Simulation summary

Formula; Case; Theory; Remark; Initial-state In 1s core-level binding energy shift relative to the In average in the defect-free film [eV]; Initial-state indium 1s core-electron binding energy minus that of the same atom without the defect [eV]
amorphous InGaZnO4 of low density (4.75 g/cm³); "In atom (bonded to 4 O; 3.90 Å from the defect) at interstitial H (charge -1; as H on metal; nearest metals Ga at 1.6 Å, Zn at 2.1 Å, Ga at 3.2 Å, Zn at 3.4 Å and In at 3.7 Å)"; r2SCAN; "not checked against measurements; a learned potential made the glass; usually not the lowest form at this charge; without the cell's charged background, about 0.2 eV higher per unit of positive charge; with the core hole its sign may differ"; -0.07; -0.12
amorphous In-Ga-Zn oxide (In:Ga:Zn = 10:1:1); "In atom (neighbours O at 2.08, 2.11, 2.14, 2.14 and 2.20 Å; nearest metal In at 3.15 Å; 2.43 Å from the defect) at an O vacancy (charge +2; the missing O was bonded to 4 In; nearest metals In at 2.3 Å, In at 2.4 Å, In at 2.4 Å, In at 2.8 Å and In at 3.4 Å)"; r2SCAN; "not checked against measurements; a learned potential made the glass; without the cell's charged background, about 0.2 eV higher per unit of positive charge; with the core hole its sign may differ"; 0.29; 0.43